Os (osmium) [P6$_3$/mmc], tungsten on an osmium site at an I2-type (0001) stacking fault | PBEsol on r2SCAN geometries (remark: not checked against measurements; the reference site may not be converged) | E$_{seg}$ at the site nearest the fault plane, negative for binding -0.057 eV
beta-silicon nitride [P6$_3$/m], C interstitial ($\mathrm{C_{i}}$), N↑ − N↓ equivalent to 2 μB at q = 0 and 1 μB at q = -1 | HISS (remark: such values missed their lab check) | ΔE$_{rel}$ at q = 0, initial geometry q = -1 1.72 eV | Huang–Rhys factor S for relaxation in charge state 0 from the geometry of charge state -1 36 | effective mode energy in charge state 0, one-dimensional 0/-1 configuration coordinate 44 meV | ΔE$_{rel}$ at q = -1, initial geometry q = 0 1.39 eV | Huang–Rhys factor S for relaxation in charge state -1 from the geometry of charge state 0 21 | effective mode energy in charge state -1, one-dimensional 0/-1 configuration coordinate 60 meV
Si(100) (2×1) reconstructed surface with every dimer atom capped by one H, reaction Si-H* + BuPO3H2 → Si-O2P(OH)Bu* + H2 (BuPO3H2 = butylphosphonic acid), lateral cell area 1.18 nm², under 10 Pa of gas | transition-state theory on optB88-vdW//r2SCAN+rVV10 (remark: r2SCAN+rVV10 missed its lab check on sticking probabilities) | log₁₀ of the net reaction rate per surface site (s⁻¹) at 150 °C, side reactions ignored -2.6 | log₁₀ of the net reaction rate per surface site (s⁻¹) at 250 °C, side reactions ignored -2.7 | log₁₀ of the net reaction rate per surface site (s⁻¹) at 350 °C, side reactions ignored -2.7 | log₁₀ of the net reaction rate per surface site (s⁻¹) at 450 °C, side reactions ignored -2.7
non-crystalline Ga$_2$O$_3$, H atom (neighbours Ga at 1.58 Å (which has 2 O); nearest O at 2.26 and 2.66 Å) at an O vacancy holding one H (charge 0; as H on metal; the missing O was bonded to 2 Ga; nearest metals Ga at 1.2 Å, Ga at 2.2 Å, Ga at 3.2 Å, Ga at 3.5 Å and Ga at 3.5 Å) | DFT (r2SCAN) (remark: not checked against measurements; a learned potential made the glass; this form is never the stable one in HSE06) | isotropic hyperfine constant A$_{iso}$ of ¹H 311 MHz | A$_{min}$(¹H) (hyperfine principal value of smallest magnitude) 307 MHz | ¹H A-tensor principal value (middle by absolute value) 312 MHz | principal hyperfine parameter A$_{ii}$ of ¹H (largest in magnitude) 314 MHz
elementary step Al(CH$_3$)Cl* + * → Al(CH$_3$)* + Cl* on Rh(211) | r2SCAN+rVV10//rev-vdW-DF2 (remark: the same calculation in rev-vdW-DF2 missed its lab check; the slab's lower magnetic state isn't used) | E$_a$ from the adsorbed reactant 0.17 eV
wurtzite AlN doped with 33.3% In on the cation sites, (0001) monodomain film, in-plane biaxial strain 0%, a single quasi-random Al$_{32}$In$_{16}$N$_{48}$ configuration | DFT (PBEsol) (remark: not checked against measurements) | piezoelectric coefficient e$_{33}$ 1.30 C/m² | piezoelectric coefficient e$_{31}$ -0.60 C/m² | piezoelectric coefficient e$_{15}$ -0.40 C/m² | e31,f piezoelectric coefficient of a substrate-clamped film -1.02 C/m²
the aqueous conversion of [Sn(C2H4NO2)(OH)3(H2O)] (distorted octahedral, singlet, ligand bound by 1 amine N and 1 carboxyl O) to [Sn(C2H4NO2)(OH)3] (trigonal bipyramidal, singlet, ligand bound by 1 amine N and 1 carboxyl O), balanced by liquid water; ligand, in any protonation state: glycinate | ωB97M-V/SMD//B3LYP-D4 with no outer waters (remark: not checked against measurements) | change in standard Gibbs free energy at 25 °C 20.2 kJ/mol
isolated neutral Sc–W atom pair, unrestricted formalism, lowest electronic state obtained | scalar-relativistic r2SCAN | spin-squared expectation value ⟨S²⟩ at 1.3 Å 0.75 | spin-squared expectation value ⟨S²⟩ at 1.4 Å 0.75 | spin-squared expectation value ⟨S²⟩ at 1.5 Å 0.76 | spin-squared expectation value ⟨S²⟩ at 1.6 Å 1.77 | spin-squared expectation value ⟨S²⟩ at 1.8 Å 3.83 | spin-squared expectation value ⟨S²⟩ at 2 Å 3.97